Calculated properties

According to MACE-MPA-0 (machine-learned potential), tetragonal Ni2AuIn in P4/mmm, tetragonal (biaxially strained by +0.75% in the (100) plane) has an E_strain of 0.929 meV/atom and a half-trace of the in-plane stress tensor (compression negative) of 1.319 GPa. At the r2SCAN meta-GGA level, orthorhombic AgZn5 in Cmmm, orthorhombic (+2.4% biaxial strain in (001), no Poisson relaxation) (remark: doubtful) shows an E_strain of 9.432 meV/atom. According to PET-OMAD-S (machine-learned potential), NaLiZnTe2 in P3m1 (-1.5% biaxial strain in the (0001) plane) has an E_strain of 2.566 meV/atom and a half-trace of the in-plane stress tensor (compression negative) of -1.091 GPa. According to SevenNet-l3i5 (machine-learned potential), orthorhombic Ti2MoGe6 in C222, orthorhombic (biaxially strained by -0.5% in the (001) plane) has an E_strain of 0.610 meV/atom and a half-trace of the in-plane stress tensor (compression negative) of -1.235 GPa. At the SevenNet-0 (machine-learned potential) level, Pb5SnSe6 in P-3m1 (+3% biaxial strain in the (11-20) plane) shows an E_strain of 10.68 meV/atom and a half-trace of the in-plane stress tensor (compression negative) of 1.877 GPa. According to PET-MAD-S 1.6 (machine-learned potential), orthorhombic RuIr3O8 in Immm, orthorhombic (biaxially strained by -3% in the (100) plane) has an E_strain of 27.89 meV/atom and a half-trace of the in-plane stress tensor (compression negative) of -15.08 GPa. At the SevenNet-l3i5 (machine-learned potential) level, tetragonal HfPdCu in I4mm, tetragonal (biaxially strained by -1% in the (110) plane) shows an E_strain of 2.940 meV/atom and a half-trace of the in-plane stress tensor (compression negative) of -3.059 GPa. At the r2SCAN meta-GGA level, monoclinic Ba6Se4S in C2/m, monoclinic (biaxially strained by +2% in the (100) plane) shows an E_strain of 5.043 meV/atom and a half-trace of the in-plane stress tensor (compression negative) of 1.072 GPa. According to MACE-MPA-0 (machine-learned potential), trigonal Mg3Pd4Ga2 in P-3m1, trigonal (biaxially strained by +2.4% in the (0001) plane) has an E_strain of 11.36 meV/atom and a half-trace of the in-plane stress tensor (compression negative) of 4.559 GPa. According to DFT (PBEsol), cubic CaH2 in Fm-3m, cubic (biaxially strained by -1% in the (001) plane) has an E_strain of 1.009 meV/atom and a half-trace of the in-plane stress tensor (compression negative) of -1.086 GPa. According to PET-MAD-S 1.6 (machine-learned potential), rhombohedral CaYSe2 in R-3m, rhombohedral (+4.5% biaxial strain in (0001), no Poisson relaxation) has an E_strain of 41.72 meV/atom and a half-trace of the in-plane stress tensor (compression negative) of 5.429 GPa. At the r2SCAN meta-GGA level, tetragonal Sc5RhPd4 in P4/mmm, tetragonal (biaxially strained by +2% in the (100) plane) (remark: doubtful) shows an E_strain of 8.676 meV/atom. According to Stillinger-Weber (force field), tetragonal CdHgZn2S4 in I-42m, tetragonal ([001] axis strained uniaxially by +1%) has an E_strain of 0.438 meV/atom and a uniaxial tensile stress (negative in compression) of 0.637 GPa. At the PET-OMat-S (machine-learned potential) level, monoclinic Pd7Sn3 in C2/m, monoclinic (biaxially strained by +3% in the (001) plane) shows an E_strain of 13.51 meV/atom and a half-trace of the in-plane stress tensor (compression negative) of 4.252 GPa. According to PET-MAD-S 1.6 (machine-learned potential), PtAu5 in P-62m (-3% uniaxial strain along [1-100]) has an E_strain of 5.425 meV/atom and a uniaxial tensile stress (negative in compression) of -3.696 GPa. According to SevenNet-l3i5 (machine-learned potential), tetragonal MgY2Ni4Si3 in P-4m2, tetragonal (+1.5% biaxial strain in (110), no Poisson relaxation) has an E_strain of 5.710 meV/atom and a half-trace of the in-plane stress tensor (compression negative) of 3.790 GPa.